Simulation summary

- VReO$_{4}$(20$\bar{1}$) surface (space group C2/m): r²SCAN work function 5.81 eV